formula; space group; case; theory; electron affinity χ [eV]
Zn2BeO3; Imm2; (100) surface, ending in Zn2BeO3 over Zn2BeO3, from the bulk band edges; DFT-r2SCAN; 3.80